Computed values

- reaction cyclo[CCHCHCHCHCHCHCH]* → CHCHCHCHCCHCHCH* on Al-terminated θ-CuAl2(001): RPBE//rev-vdW-DF2 (remark: the surface itself rearranges) activation energy from the adsorbed reactant 1.42 eV
- the reaction SiBr3Cl* → SiBr2Cl* + Br* on Si-terminated Mo3Si(110): optB88-vdW//rev-vdW-DF2 (remark: the same calculation in rev-vdW-DF2 missed its lab check; DFT didn't follow the whole path) activation energy from the adsorbed reactant 0.11 eV, apparent activation barrier, referenced to the gas-phase reactant -0.60 eV
- the reaction SiBr2* → SiBr* + Br* on Si-terminated C49-TiSi2(021) (axes a < c < b): rev-vdW-DF2 (remark: this method missed its lab check; the surface itself rearranges) activation energy from the adsorbed reactant 0.23 eV, apparent activation barrier, referenced to the gas-phase reactant -1.94 eV
- the reaction cyclo[CCCHCHCH]* → CCHCHCHC* on Si-terminated TaSi2(10-12): r2SCAN+rVV10//rev-vdW-DF2 (remark: the same calculation in rev-vdW-DF2 missed its lab check; the surface itself rearranges) activation energy from the adsorbed reactant 1.41 eV